Calculated properties

| formula | space group | functional | result |
|---|---|---|---|
| triclinic C9H12O4 | P-1 | r2SCAN+rVV10 | average Bader volume per C atom 7.9 Å^3; average Bader volume per H atom 5.9 Å^3; average Bader volume per O atom 16.9 Å^3 |
| rock-salt CsH | Fm-3m | r2SCAN+rVV10 | average Bader volume per Cs atom 42.2 Å^3; average Bader volume per H atom 19.7 Å^3 |
| orthorhombic DyCoC2 | Amm2 | r2SCAN | average Bader volume per Dy atom 14.2 Å^3; average Bader volume per Co atom 12.2 Å^3; average Bader volume per C atom 10.5 Å^3 |
| orthorhombic YFeSn3 | Amm2 | r2SCAN | average Bader volume per Y atom 17.1 Å^3; average Bader volume per Fe atom 16.0 Å^3; average Bader volume per Sn atom 29.1 Å^3 |